Calculated properties

We ran r²SCAN+D3(BJ) on Pt₂SeS₂Te [P1] and found that its S–neighbour distance averaged over the 3 closest atoms is 2.459 Å. We ran r²SCAN+D3(BJ)+SOC on a (100) slab of CdHg₂SeTe₂ [Imm2] (d_slab = 9.0 Å) (remark: doubtful: it includes the strain energy of another functional's geometry) and found that its surface energy γ is 0.31 J m⁻². When a neutral gallium antisite on the aluminum site in GaAlSe₃ [R3c] (relative to the pure elements, supercell of 30 atoms) is calculated with rVV10 (remark: doubtful: it includes the strain energy of another functional's geometry), the formation enthalpy is 1.09 eV. When MgCuAgTiS₄ [I4̄] is calculated with DFT-PBEsol, the electron effective mass is 0.92 m0. When a (001) slab of rock-salt KBr (d_slab = 16.4 Å) is calculated with GW (G0W0@r²SCAN) (remark: doubtful), the absorbed-to-incident intensity ratio I_abs/I0 at 589 nm (free-standing film) is 0.000 % and the absorbed-to-incident intensity ratio I_abs/I0 at 193 nm (free-standing film) is 0.000 %. When a (100) slab of PoGa₂Se₄ [I4/m] (d_slab = 11.3 Å) is calculated with DFT (LDA) (remark: doubtful: it includes the strain energy of another functional's geometry), the surface energy γ is 0.41 J m⁻². When a neutral missing chlorine atom (site 1 of 2) in KNa₂YCl₆ [R3] (relative to the pure elements, supercell of 30 atoms) is calculated with DFT (LDA) (remark: doubtful: it includes the strain energy of another functional's geometry), the formation enthalpy is 4.82 eV. We ran DFT-r2SCAN on K₂RuCl₄Br₂ [I4/mmm] and found that its theoretical band gap is 0.00 eV. When carbon incorporated on the oxygen sublattice (4-fold site) in bridgmanite (MgSiO₃) [Pnma] (on 1 of 24 sublattice sites) is calculated with DFT-HSE06, the substitution energy E_sub is 8.95 eV. We ran r²SCAN+D3(BJ) on Ga₃AlSe₄ [P3m1] and found that its cell length a is 3.751 Å and its c is 32.32 Å. When Cs₆Na₃Ir₃O₂Cl₁₆ [P1] (intermediate defect pair) is calculated with DFT-HSE06, the cell length a is 9.558 Å, the b lattice parameter is 10.12 Å, the c is 9.859 Å and the closest separation of the O atom pair is 4.701 Å. When Ru₃Co₅Ni₂ [Cm] is calculated with PBEsol+DMFT, the largest persistent d-electron local moment in the paramagnet is 0.674 μB, the maximum instantaneous local moment of a d shell is 1.599 μB and the QP mass enhancement is 1.795. When zinc incorporated on the gallium sublattice (next to 1 As and 3 Sb) in Ga₂AsSb [Pmn2₁] (on 1 of 16 sublattice sites) is calculated with DFT-r2SCAN, the cell length a is 4.155 Å, the b lattice parameter is 8.360 Å, the c is 5.885 Å, the average distance from the dopant site to its 4 nearest neighbors is 2.550 Å and the atomic volume change ΔΩ/Ω0 is -0.410 %. We ran DFT-r2SCAN on selenium incorporated on the tellurium sublattice in Cu₃TeS₃F [R3m] (on 1 of 4 sublattice sites) and found that its cell length a is 7.142 Å, its c is 9.937 Å, its average distance from the dopant site to its 3 nearest neighbors is 2.266 Å and its atomic volume change ΔΩ/Ω0 is -1.041 %. When Sr₂Sc₂CuAgTe₆ [Amm2] is calculated with DFT-HSE06, the Ag–neighbour distance averaged over the 4 closest atoms is 2.754 Å. We ran DFT-PBEsol on a neutral Ru interstitial in Ba3CaRu2O9 [P63/mmc] (30-atom cell) (remark: not the ground state) and found that its total spin magnetic moment of the cell is 8 μB and its maximum local spin moment is 1.115 μB. When a neutral missing cesium atom in Cs₂LiYI₆ [Fm3̄m] (simulation box of 40 atoms) is calculated with DFT-r2SCAN, the maximum local spin moment is 0.036 μB. When neutral interstitial oxygen in Sr₈BiSb₅ [I4̄] (simulation box of 28 atoms) is calculated with DFT-r2SCAN (remark: doubtful: a reported test of magnetic order or of stability may not show what is said of it), the greatest distance moved by any host atom is 1.329 Å. We ran DFT-PBEsol on Pt₃PdCo₂Si₆ [Pmm2] and found that its density of states within about 0.4 eV of the Fermi energy is 0.304 states/eV per atom, its isotropic shear modulus μ (Hill approximation) is 79.47 GPa, its modulus of elasticity (Hill average) is 210.7 GPa, its maximum phonon frequency at Γ (simulation cell) is 414.5 cm⁻¹, its Hill-averaged Poisson ratio is 0.325 and its polycrystalline longitudinal sound velocity is 5.464 km/s. When a neutral missing rubidium atom in Rb₂Zn₃S₄ [Ibam] (simulation box of 36 atoms) is calculated with DFT-r2SCAN, the greatest distance moved by any host atom is 0.355 Å. When the (010) surface of Pb5Sn2S7 [P-1] (13.0 Å film) is calculated with HSE12s, the theoretical band gap is 1.27 eV. When iron incorporated on the aluminum sublattice in γ-TiAl [P4/mmm] (on 1 of 16 sublattice sites) is calculated with DFT-r2SCAN, the cell length a is 2.808 Å, the c is 4.018 Å, the average distance from the dopant site to its 12 nearest neighbors is 2.743 Å and the atomic volume change ΔΩ/Ω0 is -1.361 %. When a (101̄0) slab of TiNi₃Zn₂ [P3̄m1] (d_slab = 10.6 Å) is calculated with r²SCAN+rVV10, the surface energy γ is 2.42 J m⁻². We ran DFT (LDA) on lead incorporated on the gallium sublattice in ZnGa₂O₄ spinel (on 1 of 8 sublattice sites) (remark: doubtful: it includes the strain energy of another functional's geometry) and found that its substitution energy E_sub is 4.47 eV. We ran SevenNet-0 (machine-learned potential) on TiNb2Mo6 [P-31m] and found that its isotropic shear modulus μ (Hill approximation) is 39.56 GPa, its modulus of elasticity (Hill average) is 112.2 GPa, its C11 is 288.4 GPa, its C12 is 213.4 GPa, its C13 is 189.5 GPa and its C33 is 298.2 GPa. When a neutral missing nickel atom in beta-NiC₂O₄ (simulation box of 28 atoms) is calculated with DD-RSH-CAM (remark: not the ground state), the theoretical largest spacing between adjacent energy levels near the Fermi level is 3.475 eV, the total spin magnetic moment of the cell is 4 μB and the maximum local spin moment is 1.811 μB. We ran DFT-PBEsol on the neutral oxygen self-interstitial in Ag₃MnP₂O₈ [P1̄] (simulation box of 42 atoms) (remark: doubtful: the run may have ended in a false, metastable or unconverged electronic or spin state) and found that its total spin magnetic moment of the cell is 14 μB. We ran DFT-r2SCAN on silicon incorporated on the gallium sublattice (site 1 of 3) in In₃Ga₃As₂Sb₄ [Pmm2] (on 1 of 6 sublattice sites) (remark: doubtful) and found that its substitution energy E_sub is 1.33 eV. When cobalt incorporated on the rhodium sublattice in Mg₃YRhNi₇ [R3m] (on 1 of 4 sublattice sites) is calculated with DFT-r2SCAN, the density of states within about 0.4 eV of the Fermi energy is 0.859 states/eV per atom, the spin polarization near the Fermi level is -23.37 % and the maximum local spin moment is 1.755 μB. We ran DFT-PBEsol on WRuCoSi₃ [Pmm2] and found that its volume is 14.5 A^3/atom. When a (101) slab of MnCo₅ [P4/mmm] (d_slab = 4.7 Å) is calculated with DFT-PBEsol, the work function is 4.67 eV. We ran DFT-r2SCAN on ruthenium incorporated on the iridium sublattice in Ti₂IrAl₃ [P6₃/mmc] (on 1 of 6 sublattice sites) and found that its density of states within about 0.4 eV of the Fermi energy is 0.624 states/eV per atom, its spin polarization near the Fermi level is 15.68 %, its total spin magnetic moment of the cell is 13.54 μB and its maximum local spin moment is 1.002 μB.